Computed values

Task: estimate the HSE06 with spin–orbit coupling result for electrons in Ti2O(PO4)2 [P-1] (remark: The electrons are so heavy that they may hop rather than move in bands, which the calculation assumes).
Answer: Seebeck coefficient at 300 K (doping 1e+18 per cm³) -758 μV/K, Seebeck coefficient at 300 K (doping 1e+19 per cm³) -559 μV/K, Seebeck coefficient at 300 K (doping 1e+20 per cm³) -361 μV/K and Seebeck coefficient at 300 K (doping 1e+21 per cm³) -169 μV/K